Calculated properties

crystal  symmetry  case  functional  O-Si bond distance at the defect in the 64-site cell with one k-point [Å]  mean P–Si distance over 4 neighbors of the defect P atom in a 64-site cell with one k-point [Å]
zinc-blende SiGe  F-43m  P on Ge's site next to interstitial O, an ordered alloy, charge +1, Cs symmetry  RPBE at r2SCAN's lattice  1.619  2.334